According to r²SCAN+rVV10, rhombohedral NiSr$_2$Si [No. 160] has a mean Bader basin volume (Sr) of 35.3 Å³, a mean Bader basin volume (Ni) of 22.2 Å³ and a mean Bader basin volume (Si) of 27.3 Å³.
According to r²SCAN+U, Li2Ni(PO4)F [Pnma] has a net magnetic moment of 0.00 μB per atom.
According to r²SCAN+rVV10, orthorhombic MoO$_2$Cl$_2$·H$_2$O [No. 31] has a mean Bader basin volume (Mo) of 9.8 Å³, a mean Bader basin volume (O) of 15.6 Å³, a mean Bader basin volume (H) of 2.2 Å³ and a mean Bader basin volume (Cl) of 29.5 Å³.
According to r²SCAN+rVV10, C3H9Br3P2 [P21/c] has a mean Bader charge (C) of -0.75 e, a mean Bader charge (H) of 0.09 e, a mean Bader charge (P) of 1.37 e and a mean Bader charge (Br) of -0.44 e.
According to r²SCAN, Pd8InBi2 [Immm] (remark: metallic, and in good metals electrons carry most of the heat) has a bulk over shear modulus of 3.63, a longitudinal sound speed of 3.98 km/s, a transverse sound speed of 1.78 km/s, a mean sound speed of 2.01 km/s, a Debye temperature of 230 K and a minimum lattice thermal conductivity of 0.62 W/(m K).
According to r²SCAN+SOC, triclinic C$_{12}$H$_{16}$N$_2$O$_5$ [No. 2] has a valence spin splitting of 0.00 meV, a valence spin splitting coefficient α of 0.00 eV Å, a conduction spin splitting of 0.00 meV and a conduction spin splitting coefficient α of 0.00 eV Å.
According to r²SCAN, tetragonal Ga$_2$In$_2$AgMg$_5$ [No. 127] has a field gradient Vzz (Ga) of 4.49 ×10²¹ V/m², a field gradient's asymmetry (Ga) of 0.24, a quadrupole coupling size (Ga) of 18.6 MHz and a highest NQR line (Ga) of 9.37 MHz.
At the r²SCAN level, pyrochlore Ru$_2$Tm$_2$O$_7$ (remark: 4f levels left out; 4f moments left out) shows a gap slope with pressure of -3.9 meV/GPa, a calculated gap slope with log volume of 0.85 eV, a calculated least direct gap slope with log volume of 0.85 eV, a log moment slope with log volume of 0.36 and a hydrostatic bulk modulus of 218 GPa.
According to r²SCAN, tetragonal Al$_2$InPt$_5$Ca$_2$ [No. 127] has a mean Bader basin volume (Ca) of 12.3 Å³, a mean Bader basin volume (Pt) of 25.3 Å³, a mean Bader basin volume (In) of 16.6 Å³ and a mean Bader basin volume (Al) of 5.6 Å³.
According to r²SCAN, LaNiRhSb2 [P4/nmm] (remark: metallic, and in good metals electrons carry most of the heat) has a bulk over shear modulus of 2.42, a longitudinal sound speed of 4.47 km/s, a transverse sound speed of 2.31 km/s, a mean sound speed of 2.58 km/s, a Debye temperature of 279 K and a minimum lattice thermal conductivity of 0.67 W/(m K).
At the r²SCAN level, MnPd6Sb [P4/mmm] shows a density of 10.9 g/cm³.
At the r²SCAN level, YFe4P12 [Im-3] shows a colour CIELAB (L*) of 74, a colour CIELAB (a*) of 1, a colour CIELAB (b*) of 1 and a colour CIELAB (C*) of 2.